Calculated properties

[hybrid DFT (HSE06)] C12H8CuN2O4 (C2/c): calculated bandgap energy = 4.03 eV
[hybrid DFT (HSE06)] AmCm(PO4)2 (I-4m2): calculated bandgap energy = 3.44 eV
[hybrid DFT (HSE06)] sodium barium strontium antimonide (Na3BaSr2Sb3) (Amm2): calculated bandgap energy = 1.57 eV
[hybrid DFT (HSE06)] sodium protactinium iodide (NaPaI4) (C2/m): calculated bandgap energy = 0.98 eV
[hybrid DFT (HSE06)] potassium lithium platinum oxide (K2LiPt2O6) (C2/m): calculated bandgap energy = 0.18 eV
[hybrid DFT (HSE06)] Pm6WO12 (R-3) (remark: 4f levels left out): calculated bandgap energy = 4.40 eV
[hybrid DFT (HSE06)] LiAc2SbO6 (C2/m): calculated bandgap energy = 5.65 eV
[r2SCAN+U+rVV10] strontium cadmium manganese chloride (SrCdMn2Cl8) (P2/m): calculated bandgap energy = 3.69 eV
[DFT (r2SCAN)] MgHf3 (I4/mmm): calculated bandgap energy = 0.00 eV
[hybrid DFT (HSE06)] Cs2TaI4Br2 (C2/m): calculated bandgap energy = 1.34 eV
[hybrid DFT (HSE06)] calcium manganese nitride (Ca4MnN4) (Pnma): calculated bandgap energy = 2.01 eV
[hybrid DFT (HSE06)] Cs3Er(PO4)2 (P-3m1) (remark: 4f levels left out): calculated bandgap energy = 6.66 eV
[hybrid DFT (HSE06)] Ca2MnIrO6 (C2/m): calculated bandgap energy = 0.73 eV
[DFT (r2SCAN)] Ni2PtCu2Zn2 intermetallic (C2/m): calculated bandgap energy = 0.00 eV
[DFT (r2SCAN)] Y3ZrPd12 intermetallic (P4/mmm): calculated bandgap energy = 0.00 eV
[hybrid DFT (HSE06)] FrGaH4 (P42/nmc): calculated bandgap energy = 5.75 eV
[DFT (r2SCAN)] Sc6Ni7Zn16 intermetallic (Fm-3m): calculated bandgap energy = 0.00 eV
[hybrid DFT (HSE06)] tin fluoride (SnF3) (Fm-3m): calculated bandgap energy = 4.13 eV
[hybrid DFT (HSE06)] potassium thallium silver chloride (KTlAg2Cl6) (R3): calculated bandgap energy = 1.92 eV
[hybrid DFT (HSE06)] gold scandium tin sulfide (AuScSnS3) (Pnma): calculated bandgap energy = 0.59 eV
[hybrid DFT (HSE06)] FrK2Au3Bi2 intermetallic (R-3m): calculated bandgap energy = 1.16 eV
[hybrid DFT (HSE06)] rubidium barium neptunium oxide (RbBa2NpO5) (Immm): calculated bandgap energy = 3.01 eV
[r2SCAN+U] Ra2CoReO6 (Fm-3m): calculated bandgap energy = 0.08 eV
[hybrid DFT (HSE06)] As2P (Cm): calculated bandgap energy = 0.68 eV